Calculations on the fluorine-lanthanum pair (F_O–La_Hf) in baddeleyite-type HfO2 (charge +1, spin 1/2, on the O site with 3 Hf at a mean 2.08 Å, about C1 symmetry, nucleus: Hf with 7 O at 2.03 to 2.23 Å, 3.11 Å from the atom with the most spin) with hybrid DFT (HSE06) yield a net spin on the atom (in its Voronoi cell) of -0.004 electrons and a net d spin on the atom (in its PAW sphere) of -0.004 electrons.
With PBEsol on HSE06 geometries, we obtain for interstitial Pt in 4H-SiC [P63mc] (4H polytype, charge -1, spin 1/2, about C1 symmetry, nucleus: Si with 4 C at 1.87 to 1.90 Å and 1 Si at 2.54 Å, 2.54 Å from the atom with the most spin) a net spin on the atom (in its Voronoi cell) of 0.041 electrons.